{"formula": "W₃MoO₁₂", "sg": "P4mm, #99", "case": "P = 8 GPa", "xc": "PBEsol", "remark": "doubtful", "directionally averaged hole effective mass (harmonic mean) [m_e]": 1.607}
{"formula": "Rb2CuSbCl6", "sg": "Fm-3m", "xc": "LDA", "directionally averaged hole effective mass (harmonic mean) [m_e]": 0.391}
{"formula": "CaPbSn₂O₆", "sg": "Pmm2, #25", "xc": "PBE", "remark": "doubtful", "directionally averaged hole effective mass (harmonic mean) [m_e]": 1.999}
{"formula": "Cu₂InGaO₄", "sg": "P3̄m1, #164", "xc": "PBE+U", "remark": "doubtful", "directionally averaged hole effective mass (harmonic mean) [m_e]": 2.309}
{"formula": "Sr₂LaNbO₆", "sg": "Amm2, #38", "xc": "PBE", "remark": "doubtful", "directionally averaged hole effective mass (harmonic mean) [m_e]": 0.925}
{"formula": "ZnSiN₂", "sg": "P3m1, #156", "xc": "LAK", "directionally averaged hole effective mass (harmonic mean) [m_e]": 0.813}
{"formula": "CsSb₂Se₄", "sg": "P1̄, #2", "case": "+1% biaxial strain parallel to (001)", "xc": "PBE+D3(BJ)", "directionally averaged hole effective mass (harmonic mean) [m_e]": 0.636, "E_strain [meV atom⁻¹]": 0.830, "mean in-plane stress (negative in compression) [GPa]": 0.419}
{"formula": "HgInGaTe4", "sg": "I-4", "case": "+2.25% biaxial strain in the (001) plane, other dimensions held", "xc": "r2SCAN", "directionally averaged hole effective mass (harmonic mean) [m_e]": 0.230, "E_strain [meV atom⁻¹]": 5.895, "mean in-plane stress (negative in compression) [GPa]": 1.139}